Calculated properties

Q: What does DFT-PBE give for a substitutional Mo impurity at the Nb site in trigonal TiTaNbC₃ in P3m1 (site fraction 1/4)?
A: The lattice constant a is 3.132 Å, the c-axis length is 7.647 Å, the doped-site bond distance d_avg, averaged over the 6 nearest neighbours is 2.218 Å and the ΔV/V (per-atom volumes) is -0.701 %.

Task: estimate the DFT (LDA) result for the (001) surface of SnSi2O6 in C2/c (7.7 Å film) (remark: doubtful: it includes the strain energy of another functional's geometry).
Answer: surface energy per unit area 2.2 J/m²

Task: estimate the GW (G0W0@PBE) result for monoclinic HfGeZrTiO₈ in Pm.
Answer: theoretical E_gap 3.6 eV

Q: What does revTPSS give for a (112̄0)-oriented surface of trigonal Sn₂GeSeTe₂ in P3m1 (4.3 Å slab)?
A: The E_vac − E_CBM is 3.8 eV.

Task: estimate the rev-vdW-DF2 result for tetragonal WS₃ in P4/ncc.
Answer: theoretical E_gap 0.8 eV

Q: What does DFT-PBEsol give for Hg substituting for Al (next to 3 Ni) in NiCuAl4 in P3m1 (1 in 16)?
A: The DOS near EF (about ±0.4 eV) is 0.378 states/eV per atom.

Task: estimate the DFT-r2SCAN result for neutral interstitial C in beta-WB (W-rich limit, 28-atom supercell) (remark: doubtful: it includes the strain energy of another functional's geometry).
Answer: energy of formation 4.6 eV

Task: estimate the DFT-PBEsol result for a neutral Mo-site vacancy (site 2 of 2) in hexagonal MoAs in P6₃/mmc (Mo-rich limit, 32-atom supercell).
Answer: energy of formation 0.3 eV